Computed values

Formula  Space group  Theory  Theoretical density [g/cm³]  Energy above the convex hull of competing phases [meV atom⁻¹]  E_coh [eV atom⁻¹]  N(E_F) [per eV per atom]
Lu2Co15Ru2  Cm  r²SCAN  9.86  33  4.92  0.66